## ZnInGaTe4 [C2]
DFT-PBEsol results
lattice constant a: 8.461 Å
lattice constant b: 12.14 Å
lattice constant c: 5.988 Å
density: 5.802 g/cm³
mean distance to the nearest neighbour: 2.667 Å
mean distance from In to its 4 nearest neighbours: 2.804 Å

## ordered ZnS0.75Se0.25 [Pm], Ga substitutional on Zn (site 3 of 4), 6.25% Ga substitution
DFT-PBE results
lattice constant a: 6.405 Å
lattice constant b: 3.918 Å
lattice constant c: 6.800 Å
mean distance from the doped site to its 4 nearest neighbours: 2.521 Å
change in volume per atom: 1.475 %

## AuCuSn2 [P-6m2]
DFT-PBEsol results
lattice constant a: 4.231 Å
lattice constant c: 10.51 Å
density: 10.15 g/cm³
mean distance to the nearest neighbour: 2.636 Å
shortest distance between two atoms: 2.433 Å

## Ru2Fe2PdNi3 [P4mm], Ag substitutional on Ni (site 2 of 3), 8.33% Ag substitution
DFT-PBE results
lattice constant a: 2.607 Å
lattice constant c: 15.02 Å
mean distance from the doped site to its 12 nearest neighbours: 2.659 Å
change in volume per atom: 1.875 %